Calculated properties

With DFT-r2SCAN, we obtain for YAu5 (Cm, No. 8) a real permittivity ε′ at 633 nm of -1.1 and an imaginary permittivity ε″ at 633 nm of 17.

Calculations on Cs3Mg2Br5Cl2 (I4/mmm, No. 139) with r2SCAN+rVV10 yield an in-plane electron effective mass m*ab of 0.35 m0 and a me*[001] of 1.4 m0.

With r2SCAN+rVV10, we obtain for SrPd2Bi2 (C2/m) a real permittivity ε′ at 633 nm of -0.51 and an imaginary permittivity ε″ at 633 nm of 15.

Calculations on Rh3PdGa4 (Pmmm, No. 47) with DFT-r2SCAN yield a Rh–Ga nearest-neighbor distance of 2.58 Å and a Pd–Ga nearest-neighbor distance of 2.62 Å.

Calculations on Zn2NiF6 (C2/m) with r2SCAN+U yield an absolute value of the nuclear quadrupole coupling constant of nickel of 32.7 MHz and a max. NQR freq. (Ni) of 16.4 MHz.

With r2SCAN+U+rVV10, we obtain for NiSO4 (P2_1/m, No. 11) a mean Ni Bader volume of 9.7 Å^3, a mean S Bader volume of 3.5 Å^3 and a mean O Bader volume of 13.8 Å^3.

Calculations on La2Co (C2/m, No. 12) with DFT-r2SCAN yield a La 5d projected DOS at the Fermi level (states/eV per La atom) of 0.56, a La 4f projected DOS at the Fermi level (states/eV per La atom) of 0.060 and a Co 3d projected DOS at the Fermi level (states/eV per Co atom) of 0.33.

Calculations on Pd2ZrTe3 (P2_1/m, No. 11) with r2SCAN+rVV10 yield a Pd 4d orbital occupancy per atom of 9.3, an occupied Pd 4d band center relative to the Fermi level of -3.06 eV, a Zr 4d orbital occupancy per atom of 3.0, an occupied Zr 4d band center relative to the Fermi level of -2.31 eV, a Te 5s orbital occupancy per atom of 1.8 and an occupied Te 5s band center relative to the Fermi level of -11.24 eV.